First-principles data

[HSE] LaYRu₄ [#216], Mn substitutional on Ru (MnRu), 1 out of 16: near-Fermi-level density of states (DOS, window half-width ≈ 0.4 eV) = 0.642 states/eV per atom, spin polarization near the Fermi level = -11.98 %, maximum site-projected spin moment = 4.013 μ_B
[HSE] Ca₂LaZn₂Ga₂ [#166], neutral Ga-on-Zn antisite (GaZn), 28-atom simulation cell: near-Fermi-level density of states (DOS, window half-width ≈ 0.4 eV) = 0.390 states/eV per atom
[rev-vdW-DF2] B1 zirconium nitride, Ca substitutional on Zr (CaZr), 1 out of 27: near-Fermi-level density of states (DOS, window half-width ≈ 0.4 eV) = 0.297 states/eV per atom
[r²SCAN] Ba2PtZn3Ga4 [P-4m2], neutral Ga vacancy (site 2 of 3), 30-atom cell: near-Fermi-level density of states (DOS, window half-width ≈ 0.4 eV) = 0.450 states/eV per atom
[GGA-PBEsol] Hf₂Zr₃C₂N₃ [#8], neutral Zr monovacancy (VZr) (next to 3 C and 3 N), 30-atom simulation cell: near-Fermi-level density of states (DOS, window half-width ≈ 0.4 eV) = 0.239 states/eV per atom
[r²SCAN] VNiGe [#186]: near-Fermi-level density of states (DOS, window half-width ≈ 0.4 eV) = 0.867 states/eV per atom, spin polarization near the Fermi level = 24.75 %, maximum site-projected spin moment = 0.420 μ_B
[MS-B86bl] MgNiSi [#62]: near-Fermi-level density of states (DOS, window half-width ≈ 0.4 eV) = 0.360 states/eV per atom
[rev-vdW-DF2] AuBi₂F₁₂ [#2]: near-Fermi-level density of states (DOS, window half-width ≈ 0.4 eV) = 0.213 states/eV per atom
[r²SCAN+rVV10] FeMn2Pd2Ni3 [P2/m] (remark: not the ground state): near-Fermi-level density of states (DOS, window half-width ≈ 0.4 eV) = 0.627 states/eV per atom, spin polarization near the Fermi level = -55.55 %, maximum site-projected spin moment = 3.924 μ_B
[r²SCAN+rVV10] CrMnAl [I4mm]: near-Fermi-level density of states (DOS, window half-width ≈ 0.4 eV) = 0.581 states/eV per atom
[GGA-PBEsol] Ba₂Pd₆AuB [#166]: near-Fermi-level density of states (DOS, window half-width ≈ 0.4 eV) = 0.268 states/eV per atom
[r²SCAN] Ca₄Ga₂N [#141]: near-Fermi-level density of states (DOS, window half-width ≈ 0.4 eV) = 0.347 states/eV per atom, Hill shear modulus = 34.79 GPa, Young's modulus (Voigt–Reuss–Hill average) = 84.64 GPa, stiffness matrix element C11 = 102.0 GPa, stiffness matrix element C12 = 29.99 GPa, stiffness matrix element C13 = 27.80 GPa
[r²SCAN] ZrCoNiZn [#216]: near-Fermi-level density of states (DOS, window half-width ≈ 0.4 eV) = 0.707 states/eV per atom
[rev-vdW-DF2] Sr2Cu3O5 [Cmmm]: near-Fermi-level density of states (DOS, window half-width ≈ 0.4 eV) = 0.276 states/eV per atom
[HSE06+D3(BJ)] NbW₂MoS₈ [#44], neutral S monovacancy (VS) (site 3 of 4), 24-atom simulation cell: near-Fermi-level density of states (DOS, window half-width ≈ 0.4 eV) = 0.233 states/eV per atom
[rVV10] ordered ZrW₀.₅Mo₀.₅S₄ [#25]: near-Fermi-level density of states (DOS, window half-width ≈ 0.4 eV) = 0.600 states/eV per atom
[rVV10] NbMo3SSe7 [P3m1], neutral Mo vacancy (site 2 of 3), 36-atom cell: near-Fermi-level density of states (DOS, window half-width ≈ 0.4 eV) = 0.451 states/eV per atom
[GFN1-xTB (tight binding)] NbW₃S₆Se₂ [#156], neutral W monovacancy (VW) (site 3 of 3), 48-atom simulation cell: near-Fermi-level density of states (DOS, window half-width ≈ 0.4 eV) = 0.424 states/eV per atom
[r²SCAN+D3(BJ)] HfTaSnSe₆ [#8], neutral interstitial H atom (Hᵢ), 27-atom simulation cell: near-Fermi-level density of states (DOS, window half-width ≈ 0.4 eV) = 0.211 states/eV per atom
[r²SCAN+SOC] PdCuSn₂ [#164], neutral Sn-on-Pd antisite (SnPd), 36-atom simulation cell: near-Fermi-level density of states (DOS, window half-width ≈ 0.4 eV) = 0.324 states/eV per atom
[HSE] V₃AsN [#63], P substitutional on N (P_N), 1 out of 6 (remark: doubtful: the cell isn't fully relaxed): near-Fermi-level density of states (DOS, window half-width ≈ 0.4 eV) = 0.499 states/eV per atom
[v2-sregTM] Ba₂AgZn₃Sb₄ [#21], Sn substitutional on Sb (SnSb) (site 1 of 3), 1 out of 12: near-Fermi-level density of states (DOS, window half-width ≈ 0.4 eV) = 0.243 states/eV per atom
[r²SCAN+D3(BJ)] Sr₃Ag₂Zn₂P₄ [#164]: near-Fermi-level density of states (DOS, window half-width ≈ 0.4 eV) = 0.067 states/eV per atom
[r²SCAN] ZrCoC [#189], neutral C monovacancy (VC) (9-fold site), 27-atom simulation cell: near-Fermi-level density of states (DOS, window half-width ≈ 0.4 eV) = 0.408 states/eV per atom, spin polarization near the Fermi level = -8.92 %, net spin magnetisation per cell = 6.739 μ_B, maximum site-projected spin moment = 1.298 μ_B